Computed values

- (Nd, Al) co-substituted perovskite SrTiO₃ (4 Nd on Sr sites and 4 Al on Ti sites per 8 formula units), one SQS, relaxed to zero stress, SG Cc, axes pseudocubic with a ≤ b ≤ c, single-domain state at 0 K, constant-strain: r²SCAN+rVV10 with PBEsol's Born charges and ε∞ (remark: this method missed its lab check; omits the quantum motion that keeps real SrTiO3 non-polar) mean static permittivity 41.3, static permittivity along a 41.6, static permittivity along b 41.1, static permittivity along c 41.1
- monoclinic (P21/c) Hf0.75Zr0.25O2 with Sc on 12.5% of the cation sites and compensating vacancies on 3.12% of the O sites, stress-free, one quasi-random Hf21Zr7Sc4O62 cell: LDA mean static permittivity (at fixed strain) 17.3, lowest principal static permittivity (at fixed strain) 14.8, middle principal static permittivity (at fixed strain) 18.1, highest principal static permittivity (at fixed strain) 19.1
- rock-salt MgO with 2 Nb for Mg and 6 Li for Mg in 16 formula units, lowest arrangement found, stress-free, space group Fmmm, pseudocubic axes a ≤ b ≤ c, single domain at 0 K and fixed strain: r²SCAN+rVV10 with PBEsol's Born charges and ε∞ (remark: this method missed its lab check; r2SCAN+rVV10 misses the rise in permittivity seen in real (Be,Mg)O films) mean static permittivity 14.5, static permittivity along a 13.3, static permittivity along b 15.2, static permittivity along c 15.2
- tetragonal (P42/nmc) Hf0.5Zr0.5O2 with Tm on 12.5% of the cation sites and compensating vacancies on 3.12% of the O sites, stress-free, one quasi-random Hf14Zr14Tm4O62 cell: r²SCAN+rVV10 (remark: this method missed its lab check; the tetragonal cell is distorted, and is tetragonal only on average) mean static permittivity (at fixed strain) 32.0, lowest principal static permittivity (at fixed strain) 22.7, middle principal static permittivity (at fixed strain) 35.4, highest principal static permittivity (at fixed strain) 37.8
- HfO₂ (polar orthorhombic, No. 29) doped with Al and Mo on 12.5% and 6.25% of the cation sites respectively, stress-free, Hf₂₆Al₄Mo₂O₆₄ SQS supercell, one configuration: PBEsol mean static permittivity (at fixed strain) 25.5, static permittivity along the long axis a (at fixed strain) 20.0, static permittivity along b (at fixed strain) 28.7, static permittivity along the polar axis c (at fixed strain) 27.8
- rock-salt-structured MgO with Mg-site Cd substitution (1 in 16 f.u.), stress-free, space group Im-3m, pseudocubic axes a ≤ b ≤ c, single domain at 0 K and fixed strain: PBEsol (remark: the same calculation in r2SCAN+rVV10 missed its lab check; r2SCAN+rVV10 misses the rise in permittivity seen in real (Be,Mg)O films) mean static permittivity 11.2, static permittivity along a 11.2, static permittivity along b 11.2, static permittivity along c 11.2
- P21/c monoclinic phase of Hf₀.₅Zr₀.₅O₂ with Pr dopants at 18.8% of cation sites and charge-neutralizing O vacancies at 4.69% of sites, stress-free, Hf₁₃Zr₁₃Pr₆O₆₁ SQS supercell, one configuration: PBEsol mean static permittivity (at fixed strain) 20.1, lowest principal static permittivity (at fixed strain) 17.4, middle principal static permittivity (at fixed strain) 20.4, highest principal static permittivity (at fixed strain) 22.5
- rutile TiO₂ supercell (16 formula units) containing 1 interstitial H plus 1 Bi substituting for Ti, lowest-energy configuration found, relaxed to zero stress, space group P1, ideal rutile axes with a ≤ b, single domain at 0 K and constant strain: r²SCAN+rVV10 with PBEsol's Born charges and ε∞ (remark: this method missed its lab check; the rutile cell can't hold a distortion that may lower it; a very soft mode makes the permittivity uncertain along one axis; functionals disagree on how polar it is; the cell is polar, so this may be a frozen ferroelectric's response; undoped rutile TiO2 comes out much too soft) mean static permittivity 330, static permittivity along a 247, static permittivity along b 364, static permittivity along c 378